compound & space group & system & functional & remark & defect formation enthalpy ΔHf [eV] \\
\hline
ZrSn2Se6 & P-3m1, trigonal & neutral Se self-interstitial, 36-atom cell, from the pure elements & r2SCAN+D3(BJ) & - & 1.71 \\
TaWMo2 & Imm2, orthorhombic & neutral N in an interstitial position, 36-atom cell, from the pure elements & PBEsol & - & -0.12 \\
Nb4Pt5Sn5 & I-4, tetragonal & neutral antisite Nb on the Sn sublattice (4-fold site), 28-atom cell, from the pure elements & r2SCAN+D3(BJ) & doubtful: it includes the strain energy of another functional's geometry & 3.05 \\
Sc3Cu2Al & P4/mmm, tetragonal & neutral antisite Al on the Cu sublattice, 24-atom cell, from the pure elements & r2SCAN & - & -0.27 \\
WMoS3Se & - & neutral S vacancy (site 3 of 3) in a sheet, 36-atom cell, from the pure elements & HSE06 & - & 3.22 \\
KBrF4 (potassium tetrafluorobromate) & I4/mcm, tetragonal & neutral F vacancy, 24-atom cell, from the pure elements & r2SCAN & - & 2.54 \\
LaGaSe2 & Pmn21, orthorhombic & neutral Ga vacancy, 32-atom cell, from the pure elements & PET-MAD-S 1.6 (machine-learned potential) & - & 0.21 \\
HfAuAg & P4/nmm, tetragonal & neutral Hf vacancy, 24-atom cell, from the pure elements & HSE06 & doubtful: it includes the strain energy of another functional's geometry & 3.32 \\